Co₂NbB₄ (#71) (constrained to the CrCo₂B₄ lattice) was studied in HISS, where its density of states within about 0.2 eV of the Fermi level equals 0.161 states/eV per atom. W (#229) (uniaxial strain ε = -1% along [110]) was studied in PBEsol, where its density of states within about 0.2 eV of the Fermi level equals 0.460 states/eV per atom, its mean Fermi velocity equals 8.083 10⁵ m/s, its energy relative to the unstrained cell equals 2.252 meV/atom and its uniaxial stress, positive in tension equals -4.260 GPa. Within HSEsol, ordered LaAu₂ZnAl₀.₅Ga₀.₅ (#21) (+1.8% [100]/[010] shear strain) (remark: doubtful: the k-mesh, or the interpolation on it, may be too coarse) is found to have a density of states within about 0.2 eV of the Fermi level of 0.520 states/eV per atom. AlNi₄Ti₅ (#123) was studied in r2SCAN, where its density of states within about 0.2 eV of the Fermi level equals 1.104 states/eV per atom. Within LDA, In₅CuPd₄ (#156) (+2% biaxial strain parallel to (0001)) is found to have a density of states within about 0.2 eV of the Fermi level of 0.435 states/eV per atom. Within MS1, InZr₃ (#194) (constrained to the Ti₃In lattice) is found to have a density of states within about 0.2 eV of the Fermi level of 0.796 states/eV per atom. Within EV93, ordered Hf₀.₅Zr₀.₅Ag₄ (#12) (uniaxial strain ε = +3.6% along [100]) is found to have a density of states within about 0.2 eV of the Fermi level of 0.435 states/eV per atom. A15 PtV₃ (#223) (P = 4.5 GPa) was studied in r2SCAN, where its density of states within about 0.2 eV of the Fermi level equals 1.350 states/eV per atom. Within HSE06, Ga₄RhLa₂Ge₂ (#139) is found to have a density of states within about 0.2 eV of the Fermi level of 0.312 states/eV per atom. Al₃NiPt₂ (#160) was studied in r2SCAN, where its density of states within about 0.2 eV of the Fermi level equals 0.453 states/eV per atom. PdPbBN (#129) was studied in HSE06, where its density of states within about 0.2 eV of the Fermi level equals 0.113 states/eV per atom. PdNiAu6 (I4/mmm) (+1% biaxial strain in the (001) plane) was studied in LDA, where its density of states within about 0.2 eV of the Fermi level equals 0.474 states/eV per atom. Within PBEsol, ordered InAs₀.₄Sb₀.₆ (#71) is found to have a density of states within about 0.2 eV of the Fermi level of 0.602 states/eV per atom. Al₃Te₂Se₂ (#12) was studied in PBEsol, where its density of states within about 0.2 eV of the Fermi level equals 0.218 states/eV per atom, its shear modulus (Hill average) equals 30.49 GPa, its Young's modulus (Hill average) equals 76.70 GPa, its Poisson's ratio (Hill average) equals 0.258, its longitudinal speed of sound in a polycrystal equals 4.277 km/s and its transverse speed of sound in a polycrystal equals 2.443 km/s. Within TASK, Cd₂Ni₃Pt₃ (#47) (without spin polarization) is found to have a density of states within about 0.2 eV of the Fermi level of 1.146 states/eV per atom. AlAg (#221) (constrained to the AgIn lattice) was studied in TPSS, where its density of states within about 0.2 eV of the Fermi level equals 0.448 states/eV per atom and its mean Fermi velocity equals 10.34 10⁵ m/s. Within r2SCAN, In₂Ta₅C₃ (#166) is found to have a density of states within about 0.2 eV of the Fermi level of 0.257 states/eV per atom. Within r2SCAN, Hf6HgBi2 (P-62m) (on the lattice of Hf6ZnBi2) is found to have a density of states within about 0.2 eV of the Fermi level of 0.496 states/eV per atom. ordered Ta₂Al₀.₅Ga₀.₅ (#65) was studied in OFR2, where its density of states within about 0.2 eV of the Fermi level equals 0.870 states/eV per atom. Within HISS, In₃Cu₂Y₃ (#189) is found to have a density of states within about 0.2 eV of the Fermi level of 0.459 states/eV per atom. Ni₂PtCo₇ (#156) was studied in MVS, where its density of states within about 0.2 eV of the Fermi level equals 0.772 states/eV per atom, its spin polarisation near the Fermi level equals -67.12 % and its largest spin moment on one atom equals 1.971 μB. Within PBEsol, Rh₃Cr (#221) (+1% biaxial strain parallel to (001)) is found to have a density of states within about 0.2 eV of the Fermi level of 0.927 states/eV per atom, a mean Fermi velocity of 4.893 10⁵ m/s, a spin polarisation near the Fermi level of 38.64 %, a largest spin moment on one atom of 1.719 μB, a magnetocrystalline anisotropy (positive for an easy axis) of -0.007 meV/atom and a magnetocrystalline anisotropy per volume (positive for an easy axis) of -0.085 MJ/m³. Within WC, TiCu (#221) (constrained to the CuZr lattice) is found to have a density of states within about 0.2 eV of the Fermi level of 0.859 states/eV per atom, a mean Fermi velocity of 2.801 10⁵ m/s, a spin polarisation near the Fermi level of 2.76 % and a largest spin moment on one atom of 0.634 μB. Within r2SCAN, MgScPt4Ga2 (Amm2) (on the lattice of MgScPt4Si2) is found to have a density of states within about 0.2 eV of the Fermi level of 0.309 states/eV per atom.